Simulation summary

When Li3Ca3LaN4 (Pm) is calculated with DFT (r2SCAN), the ρ is 3.19 g/cm³, the formation energy with respect to competing phases is 77 meV atom⁻¹ and the crystal binding energy relative to isolated atoms is 3.93 eV atom⁻¹.
When YRuGe (#62) is calculated with DFT (r2SCAN), the volume per atom is 19 A^3/atom.
We ran DFT (r2SCAN) on RhIr2Te6 (#2) and found that its volume per atom is 25 A^3/atom.
We ran our DFT code (r2SCAN) on ZnTe grown at 1000 °C (anion share 0.33) with P at a doping level of 10^19.3 cm⁻³ and found that its log₁₀ of the free-hole density n_h in cm⁻³ is 19.30, its acceptor ionization energy E_A is 0.0447 eV, its log10 of the compensating charge concentration in cm⁻³ is 13.63 and its supersaturation of the dopant is -0.565 eV.
When Co4Zn5Ge3 (#99) is calculated with DFT (r2SCAN), the E_f is 0.0 eV atom⁻¹.
We ran VASP (PBEsol) on WSe2–WS2 mixed crystal with 5% WS2 and Ta impurities at a density of 10^20.61 cm⁻³ (growth conditions: 1100 °C, anion share 0.8) and found that its log₁₀ of the free-hole density n_h in cm⁻³ is 20.61, its acceptor ionization energy E_A is 0.0804 eV and its supersaturation of the dopant is -0.316 eV.
We ran vdW-DF3-opt2 on TlBiCl6 (#148) and found that its total magnetic moment per atom is 0.0 μ_B/atom.
We ran DFT (r2SCAN) on TiTa2O7 (I-4m2) and found that its theoretical minimum direct band gap is 2.87 eV.
We ran our DFT code (PBEsol) on Si: silicon with 3 Si and 1 H added, in charge state +1, structure e9d708 and found that its energy difference ΔE with respect to the starting configuration is -0.73 eV.
We ran DFT (r2SCAN) on Ba2Ca2Ti2O7(O2) (#7) and found that its volume per atom is 14 A^3/atom.
We ran DFT (r2SCAN) on PtCdSb (#216) and found that its total magnetic moment per atom is 0.0 μ_B/atom.
We ran r2SCAN+rVV10 on CsCl-type TiBe and found that its ρ is 3.78 g/cm³, its formation energy with respect to competing phases is 26 meV atom⁻¹, its crystal binding energy relative to isolated atoms is 4.56 eV atom⁻¹ and its N(E_F) is 0.24 per eV per atom.
When the (010) ZrGa2 surface (#63) is calculated with DFT (r2SCAN), the E_surf is 0.6 J/m².
When CoSi2 on Si, type B, 1/3 Sb in plane 2, doped to 3 × 10²⁰ cm⁻³ is calculated with our DFT code (LDA), the Schottky barrier to the conduction band is 0.0336 eV, the work of separation is 3.01 J/m², the depth of the electron chemical potential in the slab's own bands is 0.00 eV and the log₁₀(n-type contact resistivity ρ_c) is -9.38 Ω cm².
We ran DFT (r2SCAN) on LiCaBi (#62) and found that its total magnetic moment per atom is 0.0 μ_B/atom.
We ran r2SCAN+rVV10 on Gd2CI2 (P-3m1) (remark: the magnetic order is undecided) and found that its maximum atomic magnetic moment μ_max is 6.98 μ_B, its J_s is 0.00 T and its ferromagnetic stabilization energy relative to the lowest competing magnetic order is -1 meV per magnetic atom.
When Sn2OS (P4/nmm) is calculated with HSE06+D3, the formation energy with respect to competing phases is 103 meV atom⁻¹.
We ran an estimate of Eu²⁺'s light (r2SCAN+U ΔSCF and a learned potential's force constants, scaled to measurement) on SrSiF6 (R-3) and found that its estimated Eu²⁺ 5d–4f emission energy is 3.43 eV.
We ran r2SCAN+rVV10 on the (01-11) Th2N2Te surface (#164) and found that its valence band maximum below the vacuum level is 4.3 eV.
We ran DFT (PBE) on the (001) surface of PaAs2 (P4/nmm) and found that its vacuum work function is 4.5 eV.
We ran r2SCAN+rVV10 on LuSbO4 (#119) and found that its ρ is 7.02 g/cm³, its formation energy with respect to competing phases is 117 meV atom⁻¹ and its crystal binding energy relative to isolated atoms is 5.69 eV atom⁻¹.
When AgSb3P12 (#62) is calculated with DFT (r2SCAN), the volume per atom is 24 A^3/atom.
When the (112) CeMg2Si2-type BaPd2As2 surface is calculated with DFT (r2SCAN), the E_surf is 0.8 J/m².
We ran r2SCAN+rVV10 on the (01-15) Th3N4 surface (#166) and found that its valence band maximum below the vacuum level is 3.6 eV.